Computed values

tetragonal SrTiO₃, Pd_Ti, charge -1, spin 1/2, about C1 symmetry, nucleus: Sr with 12 O at 2.56 to 2.90 Å, 3.39 Å from the atom with the most spin by HSE06 (remark: some of the distortion may be the host's own; the isotropic part lacks core polarization) -> smallest-magnitude principal value of the ⁸⁷Sr hyperfine tensor 0.42 MHz, ⁸⁷Sr principal hyperfine coupling constant of intermediate magnitude 0.54 MHz, ⁸⁷Sr hyperfine principal component Azz (largest in magnitude) 0.55 MHz